Ge(100)-(2×1), with one SH and one H on each dimer, and every SH on the same side of the row, Cl atom (in Cl3Hf; bonded to Hf; Cl-Hf 2.38 Å; one of 2 alike) of the adsorbed product of the step S-H* + HfCl4 → S-HfCl3* + HCl, coverage 0.78 per nm² | r²SCAN+rVV10 (remark: the product may have lower forms) | Δz above the uppermost heavy atom of the adsorbate-free surface: 0.7 angstrom
hydroxylated α-cristobalite SiO2(101) (single silanols, 4.9 OH/nm²), band of the Si-O stretch of OH bonded to Hf and Si (one mode per cell) at the reacting site after the step O-HfCl3* + H2Se → O-HfCl2(SeH)* + HCl (earlier: HfCl4 binds at O-H and loses Cl as HCl), cell area 1.6 nm² | r²SCAN+rVV10 (remark: not checked against measurements; the product may have lower forms) | infrared intensity per cell for polarization perpendicular to the surface: 53 km/mol
α-AlF3(01-12), six-coordinated site, ligand transfer F* + Al(C2H5)3 → C2H5* + AlF(C2H5)2, which hands C2H5 to a top Al atom (originally bonded to 6 F), 1.92 nm² surface cell | HSE06-D3(BJ)//r²SCAN+rVV10 (remark: not checked against measurements) | energy of the deepest well located, relative to the separated reactants: -2.06 eV
an O vacancy near the interface of amorphous HfO2 on amorphous InGaZnO4, 2.0 Å into the amorphous InGaZnO4 from interface 2 | HISS (remark: one site in one model; one charge is only metastable; the glass itself may hold the carrier; a nearby site is lower; a lower state of another sort isn't counted; a lower structure may be missing; the same calculation in HSE06 missed its lab check) | +2/0 CTL referenced to the VBM of amorphous InGaZnO4: 3.68 eV
beta-Ga2O3 (C2/m), K on Ga's site, charge +2, spin 2, on the Ga site with 4 O at a mean 1.84 Å, about C1 symmetry, nucleus: O with 3 Ga at 2.00 to 2.04 Å and 1 K at 2.26 Å, 3.79 Å from the atom with the most spin | hybrid DFT (HSE06) (remark: a lower, rearranged state exists; the ground state is unsure) | local p-channel spin population (PAW-sphere projection): 0.656 electrons
H at the Σ3 (111)[1-10] STGB in bcc W, interstitial, 5.75 solute atoms/nm² | PBEsol + Landauer transport (remark: the same calculation in r2SCAN missed its lab check on pure metals' clean boundaries; may not be converged) | solute-induced increase in specific grain boundary resistance: 0.020 fΩ m² | specific resistance (resistance × area): 1.43 fΩ m² | mean probability of electron backscattering at the interface: 57.1 % | Landauer conductance per unit cross-sectional area: 0.3991 ×10¹⁵ S/m²
the reaction Ni(CH2CHCH2)2* + H* → Ni(CH2CHCH2)* + CH3CHCH2* on Al/Ni-terminated NiAl(110) precovered with 10.7 H per nm², 0.94 nm² cell | harmonic transition-state theory on r²SCAN+rVV10//rev-vdW-DF2 (remark: the same calculation in rev-vdW-DF2 missed its lab check on clean surfaces' barriers; the layer rearranges into a higher form than its reference, and a lower one may exist; may be too fast, as any rise to the separated fragments isn't counted) | lg(kf/s⁻¹) at 200 °C, site-normalised, unit coverages: 2.6 | lg(kf/s⁻¹) at 300 °C, site-normalised, unit coverages: 4.6 | lg(kf/s⁻¹) at 400 °C, site-normalised, unit coverages: 6.0
amorphous AlN, reaction Al-N + H2S → Al-SH + H-N of one molecule with one Al-N bond, lowest found in a search over such bonds | PBE0-D3(BJ) on r²SCAN+rVV10 geometries (remark: barely checked against measurements; a learned potential made the glass; probably about 0.2 eV too low, to judge by coupled cluster on molecules; the search is unsure in glasses with a metal; the molecule may have easier ways to react; the attacked bond doesn't fully break) | transition state energy ETS (referenced to the free gas and pristine glass): 1.39 eV
monoclinic HfO2 (P21/c), Si on Hf's site next to Si on Hf's site, charge +1, C1 symmetry, atom: the defect's Si with the shorter distance to its nearest O, with 4 O as neighbours | DFT (r2SCAN) | highest single-atom vibrational wavenumber with all other atoms frozen: 631 1/cm | single-atom vibrational frequency along the axis of intermediate stiffness with all other atoms frozen: 623 1/cm | Einstein-oscillator wavenumber ν̃_E for one atom vibrating along its axis of smallest force constant in an otherwise rigid lattice: 516 1/cm
diffusion of the O interstitial or interstitialcy along the Σ5 (210)[001] symmetric tilt grain boundary in rock-salt TiN | DFT-PBEsol (remark: not checked against measurements) | segregation energy referenced to the identical defect in bulk TiN (negative values favor segregation): -5.22 eV
cyclo[CH2CH2CHCHCH2CHCHCH]* → cyclo[CCHCH2CH2CHCHCH2CH]* + H* on Pt(111) | rev-vdW-DF2 (remark: this method missed its lab check) | activation energy from the adsorbed reactant: 0.66 eV
InP (F-43m), In on P's site at the In core of the 90° Shockley partial, Burgers vector 1/6⟨112⟩, line along ⟨110⟩, glide plane (111), core structure: glide set, with the double-period reconstruction, one defect per 16.7 Å of line | DFT (r2SCAN) | dNN(In) at the dislocation core, q = 0: 2.71 angstrom | Löwdin Q(In), core site, charge state 0: -0.30 e | lowest-energy site to core center distance (q = 0): 0.3 angstrom | excess Voronoi cell volume in the defect-free core at its preferred segregation site (charge state 0): 0.9 %